Calculated properties

Q: What does DFT-r2SCAN give for EuYN2 (#123) (remark: the magnetic order is undecided)?
A: The magnetic moment per atom is 1.5 μB/atom.

Q: What does DFT-r2SCAN give for Mg2AuP2 (#166)?
A: The magnetic moment per atom is 0.0 μB/atom.

Q: What does DFT-r2SCAN give for Ba4Fe4O9F2 (#5)?
A: The magnetic moment per atom is 0.0 μB/atom.

Task: estimate the DFT-PBE result for Er3O3ICl2 (#12) (remark: 4f moments left out).
Answer: magnetic moment per atom 0.0 μB/atom

Q: What does DFT-r2SCAN give for PbSnF4 (#123)?
A: The magnetic moment per atom is 0.0 μB/atom.

Task: estimate the DFT-PBE result for SiH (P-3m1).
Answer: magnetic moment per atom 0.0 μB/atom

Task: estimate the r²SCAN+U result for TiVO4 (#26).
Answer: magnetic moment per atom 0.0 μB/atom

Q: What does r²SCAN+U give for NiNbO3F (Cc)?
A: The magnetic moment per atom is 0.0 μB/atom.

Q: What does r²SCAN+rVV10 give for K5InTe4 (#82)?
A: The magnetic moment per atom is 0.0 μB/atom.

Q: What does DFT-r2SCAN give for LaMnAsH (#129) (remark: the magnetic order is undecided)?
A: The magnetic moment per atom is 1.0 μB/atom.

Q: What does r²SCAN+rVV10 give for NaAgBr4 (P-1)?
A: The magnetic moment per atom is 0.0 μB/atom.

Task: estimate the DFT-PBE result for Ti5W2Os5Si6 (#1).
Answer: magnetic moment per atom 0.0 μB/atom

Task: estimate the DFT-r2SCAN result for TiFe2Al5 (#139).
Answer: magnetic moment per atom 0.6 μB/atom

Q: What does DFT-r2SCAN give for PtRh2O4 (Fmmm)?
A: The magnetic moment per atom is 0.0 μB/atom.

Task: estimate the DFT-r2SCAN result for Ba3MgON2 (#123).
Answer: magnetic moment per atom 0.0 μB/atom

Q: What does DFT-PBE give for Rb2BeF4 (#164)?
A: The magnetic moment per atom is 0.0 μB/atom.

Q: What does r²SCAN+rVV10 give for Ruddlesden-Popper Sr3Mn2O7?
A: The magnetic moment per atom is 0.0 μB/atom.

Q: What does DFT-r2SCAN give for Ti2NiSb6 (#87)?
A: The magnetic moment per atom is 0.1 μB/atom.

Q: What does DFT-PBE give for elpasolite-type K2NaCuF6?
A: The magnetic moment per atom is 0.0 μB/atom.

Task: estimate the DFT-HSE06 result for BeAl2O4 (#186).
Answer: magnetic moment per atom 0.0 μB/atom

Q: What does DFT-r2SCAN give for Nb2Os3Si (#194)?
A: The magnetic moment per atom is 0.0 μB/atom.

Q: What does DFT-r2SCAN give for TlNO3 (Pmmn)?
A: The magnetic moment per atom is 0.0 μB/atom.

Q: What does DFT-r2SCAN give for Rb2NaOsO6 (#9) (remark: the magnetic order is undecided)?
A: The magnetic moment per atom is 0.1 μB/atom.

Q: What does r²SCAN+U give for Na2FeVO4 (#10) (remark: the magnetic order is undecided)?
A: The magnetic moment per atom is 0.0 μB/atom.